First-principles data

- α-cristobalite SiO2(101) with 4.9 single silanols per nm², band of the Si-O stretch of O bonded to La and Si (the lower in wavenumber of 2 such; one mode per cell) at the reacting site before the step La-O-H* + HfCl4 → La-O-HfCl3* + HCl (earlier: LaCp3 binds at O-H and loses Cp as CpH, then H2O replaces the grafted group's Cp with OH, releasing CpH (twice)), 1.6 nm² cell: DFT-PBEsol (remark: such values missed their lab check in r2SCAN+rVV10; other bonds also changed, which the equation doesn't show) harmonic frequency 1008 1/cm
- gallium zinc oxide (amorphous, 2 Ga per 1 Zn), metal with a share of the trapped electrons at interstitial H (charge -1; with two electrons trapped on metals): HSE06 ΔSCF on r2SCAN geometries (remark: not checked against measurements; a learned potential made the glass; without the cell's charged background, about 0.2 eV higher per unit of positive charge; some sites aren't minima in HSE06; most sites include a lasting rearrangement of the glass) mean shift in Ga 2p core-electron binding energy (ΔCEBE) across 39 sites where the atom is gallium, measured from that element's average in the defect-free film -0.55 eV, Ga 2p BE shift vs. the defect-free film's Ga mean (lowest of 39 Ga sites) -1.13 eV, Ga 2p core-level shift (CLS) from the mean Ga 2p BE of the defect-free film, maximum across the 39 sites that are Ga 0.00 eV, site-averaged Ga 2p CLS in 3-fold oxygen coordination (34 sites, site BE minus mean Ga BE in the defect-free film) -0.57 eV, site-averaged Ga 2p CLS in 4-fold oxygen coordination (3 sites, site BE minus mean Ga BE in the defect-free film) -0.47 eV
- aqueous conversion of [WF(OH)3(H2O)2] (distorted octahedral, triplet) to [WOF(OH)(H2O)3] (octahedral, singlet), mass-balanced with liquid-phase water: ωB97M-V/SMD//B3LYP-D4 with no outer waters (remark: not checked against measurements) standard Gibbs energy change (ΔG°, 25 °C) 38.3 kJ/mol
- wet-etch cleavage of the Si-C bond of Si(OH)3-CF3 by OH⁻ in water (cluster stand-in for an as-deposited or plasma-exposed low-k film), associative attack at 1 molar etchant, with 3 more water molecules included explicitly: ωB97M-V/SMD//B3LYP-D4 (remark: this method missed its lab check) ΔG of the reactant complex vs. separated reactants (25 °C) -33.8 kJ/mol, activation free energy ΔG‡ from the isolated reactants to TS1 at 25 °C (H transfer with formation of the Si-O bond) 16.2 kJ/mol, Gibbs free energy of the intermediate (adduct) relative to the separated reactants at 25 °C -41.2 kJ/mol, Gibbs free energy change ΔG on going from the separated reactants to the second TS (Si–C scission and hydrogen transfer) at 25 °C -1.6 kJ/mol, ΔGPC relative to isolated reactants (T = 25 °C) -127.8 kJ/mol
- indium gallium oxide (amorphous, 2 In per 1 Ga), In atom (bonded to 5 O; to 6 O without the defect; 2.68 Å from the defect) at an O vacancy (charge +2; the missing O was bonded to 4 In; nearest metals In at 2.1 Å, In at 2.2 Å, In at 2.4 Å, In at 2.7 Å and In at 3.2 Å): LAK on r2SCAN geometries (remark: such values missed their lab check, which had only other elements; a learned potential made the glass; the sign means little, as η is near 1) C_Q(¹¹⁵In) -213 MHz
- indium zinc oxide (amorphous, 1 In per 2 Zn), O atom (neighbours Zn at 1.95 Å (which has 4 O), Zn at 1.98 Å (4 O), In at 2.09 Å (5 O), In at 2.21 Å (5 O)), melt-quench model no. 3, without defects: r2SCAN ΔSCF (remark: not checked against measurements; a learned potential made the glass) XPS chemical shift ΔEb of the O 1s level relative to its mean in the defect-free film 0.08 eV
- Pd adatom on Cu(110): r2SCAN+rVV10 shortest distance to an Cu atom at the most stable adsorption site 2.47 angstrom, adatom z coordinate at its ground-state site, with the clean surface's topmost atom at z = 0 1.26 angstrom, q_Bader at the most stable adsorption site -0.31 e, absolute Hirshfeld spin moment of the adatom at its most stable site 0.00 μB
- indium gallium oxide (amorphous, 1 In per 5 Ga), O atom (bonded to 3 Ga; 3.32 Å from the defect) at an O vacancy (charge 0; the missing O was bonded to 4 Ga; nearest metals Ga at 1.5 Å, Ga at 2.0 Å, Ga at 2.3 Å, Ga at 2.4 Å and Ga at 3.3 Å): DFT (r2SCAN) (remark: such values missed their lab check; a learned potential made the glass; the sign means little, as η is near 1) ¹⁷O quadrupole coupling constant (C_Q) 5.19 MHz, asymmetry ηQ of the quadrupole coupling tensor 0.97
- clean (100) surface of TiN, reaction ZrCp(NMe2)3 → Zr(C5H5)(NMe2)2* + NMe2* (dissociative adsorption), 1.16 nm² surface cell: transition-state theory on r2SCAN+rVV10 (remark: this method missed its lab check on barriers; a structure isn't fully relaxed; crowded by its periodic images; its electronic state is in doubt) log10 k (s⁻¹) for barrier crossing from the adsorbed state, 100 °C 2.2, log10 k (s⁻¹) for barrier crossing from the adsorbed state, 200 °C 4.5, log10 k (s⁻¹) for barrier crossing from the adsorbed state, 300 °C 5.9, log10 k (s⁻¹) for barrier crossing from the adsorbed state, 400 °C 7.0
- C-type Y2O3, O vacancy paired with C incorporated on the O sublattice, in the energetically most favorable arrangement on its migration route: hybrid DFT (HSE06) (remark: a rival form or path lies close; not checked against measurements) lowest eigenvalue of the elastic dipole tensor in charge state -2, with the Fermi level at the VBM (positive for lattice expansion) 7.1 eV, second-largest principal value of the elastic dipole tensor Pij at q = -2 with the Fermi level at the valence band edge (positive sign for expansion) 10.1 eV, largest principal value of the elastic dipole tensor in charge state -2 with the Fermi level at the VBM (positive for lattice expansion) 15.3 eV
- AuAl2 (space group Fm-3m), Ga on Al's site, rich limits set by the pure elements or spontaneous vacancies, ignoring other compounds: DFT (r2SCAN) (remark: not checked against measurements) dissolution energy of Ga from bulk Ga (Au-rich) -0.32 eV, dissolution energy of Ga from bulk Ga (Al-rich) 0.40 eV
- hydroxylated anatase TiO2(001), with 4.7 terminal OH per nm², Ga atom (in C2H6Ga; bonded to 2 C, and to 2 O of the surface) of the adsorbed product of the step O-H* + GaMe3 → O-GaMe2* + CH4, coverage 0.78 per nm²: PBEsol ΔSCF on r2SCAN+rVV10 geometries (remark: not checked against measurements; the real surface's full reconstruction is left out; the product may have lower forms) Ga 2p3/2 binding energy minus that of Ga bonded to 3 C in gaseous trimethylgallium -0.96 eV
- EtSH/Ru(10-10) (clean surface), not dissociated, surface concentration 1.09E14 cm-2: r2SCAN+rVV10 (remark: at best metastable, as a reacted form is lower in r2SCAN+rVV10) E_def(surface) 0.05 eV, deformation energy of the adsorbate 0.03 eV, adsorbate-surface interaction energy E_int at the adsorbed geometry -2.26 eV, change in nonlocal dispersion energy on adsorption -0.41 eV
- amorphous indium gallium zinc oxide with an atomic ratio of In:Ga:Zn = 1:3:6, O atom (of those within 4 Å) whose 1s level changes most at an O vacancy (charge +2): r2SCAN with a full core hole (remark: such values missed their lab check; a learned potential made the glass; some sites aren't minima in HSE06; most sites include a lasting rearrangement of the glass) mean shift of the O K-edge absorption onset relative to the same atom in the defect-free structure (37 sites) -0.13 eV, O K-edge XANES onset shift vs. the same atom without the defect (min of 37 sites) -1.17 eV, O K-edge absorption onset shift relative to the same atom without the defect, maximum over 37 sites 0.44 eV, variability (1 SD) of the O K-edge absorption threshold shift across 37 sites 0.42 eV, average defect-induced shift in the oxygen K-edge absorption onset over the 4 sites with 2 Ga and 1 Zn bonded neighbours, each referenced to the same atom without the defect -0.17 eV, average defect-induced shift in the oxygen K-edge absorption onset over the 3 sites with 2 Ga and 2 Zn bonded neighbours, each referenced to the same atom without the defect 0.24 eV
- gas-phase reaction WCl5(NCMe) → WCl5 + MeCN, NCMe: acetonitrile: a collision-limit estimate on r2SCAN-D4//PBE0-D3(BJ) (remark: not checked against measurements; spin-orbit coupling is treated only roughly) log10(k∞,max/s⁻¹) at 200 °C 8.8, log10(k∞,max/s⁻¹) at 300 °C 10.3, log10(k∞,max/s⁻¹) at 400 °C 11.3
- alpha-Al2O3 (space group No. 167), Si incorporated on the Al sublattice paired with La incorporated on the Al sublattice, charge -1, atom: O with 1 Si at 1.69 Å, 2 Al at 1.87 to 2.01 Å and 1 La at 2.42 Å, 1.7 Å from the defect: DFT (r2SCAN) ground-state Bader charge of O -1.65 e, defect-induced change in the Bader charge on oxygen 0.02 e
- C2H5 adsorbed on the Mo(110) surface precovered with 1.8 × 10^14 CH2CHCHCH2/cm², surface cell area 1.12 nm²: RPBE//rev-vdW-DF2 (remark: the same calculation in rev-vdW-DF2 missed its lab check on clean surfaces; the layer has a lower arrangement that the search missed) formation energy with CH4(g) and H2(g) as reference states 1.58 eV, E_ads − E_ads(clean surface), positive if weaker 0.26 eV
- Si–Si bond rupture on H₂O attack in aqueous medium (silicon represented by the cluster SiH(SiH3)2–SiH3), associative mechanism, in pure water, 6 extra water molecules treated explicitly: ωB97M-V/SMD//B3LYP-D4 (remark: this method missed its lab check) ΔG‡ at 25 °C (maximum rise in G from the reactants or any prior minimum) 140.2 kJ/mol, base-10 logarithm of the per-bond Eyring rate (s⁻¹) in neat water at 25 °C -11.8
- Fe in place of Zn at the 180° domain wall on (21-30) in wurtzite ZnO, an IDB* with a kink every 2½ cells, whose step moves those kinks, charge +1, one defect per 89 Å² of wall: PBEsol on r2SCAN+rVV10 geometries (remark: not checked against measurements; uncorrected for its images' field, which can attract the wall) energy barrier for the domain wall to step through the defect in the easier direction 0.478 eV, barrier to the wall stepping through the defect in the less favorable direction 0.479 eV, overall energy barrier for the domain wall to pass the defect, easier direction 0.562 eV, overall barrier to wall passage through the defect, higher-barrier direction 0.562 eV
- polar orthorhombic (Pca21) Hf0.5Zr0.5O2, (101) film at +2% biaxial strain, one quasi-random Hf16Zr16O64 cell, uniform polarization reversal with the polar and spacer layers swapping roles: DFT-PBEsol (remark: not checked against measurements) half of the polarisation reversal 2P_s along the c-axis 48.8 μC/cm2
- reaction HfCp2N* → HfCp2* + N* on Hf/N-terminated HfN(100): rev-vdW-DF2 (remark: this method missed its lab check; an adsorbate's ring lies on the surface, and has nearly left its metal; the barrier may be far too high, as the path may not begin at the reactant's lowest pose) forward barrier Ea,fwd, referenced to the adsorbed reactant 2.67 eV
- N2H4 adsorbed on the Ir(111) surface precovered with 2.9 × 10^14 CH2CHCH2/cm², surface cell area 1.03 nm²: rev-vdW-DF2 (remark: this method missed its lab check on clean surfaces) energy of adsorption (negative = exothermic) -1.15 eV, E_ads − E_ads(clean surface), positive if weaker 0.58 eV
- otherwise H-covered 3C-SiC(001)-2×1, reaction SiH3* + H* → SiH2* + H2(g) (elimination from an adsorbed fragment; the group's H leaves with the other site's H) at the two atoms of one dimer (Si-SiH3 and Si-H), 1.52 nm² cell: transition-state theory on rev-vdW-DF2//r2SCAN+rVV10 (remark: not checked against measurements) log10[k(1100 °C)/s⁻¹] 3.8, log10[k(1350 °C)/s⁻¹] 5.3, log10[k(1600 °C)/s⁻¹] 6.4
- crystalline ZnTe (F-43m) containing 6.25 Al_Zn impurities per hundred Zn sites (1.1×10²¹ cm⁻³), ordered neutral dopants, r2SCAN+rVV10 lattice parameters of the pristine host, spin-orbit coupling neglected: LAK on r2SCAN geometries (remark: not checked against measurements; the sampled k-points may miss some valleys) EF − EC (undoped host with the same number of electrons in jellium) 0.570 eV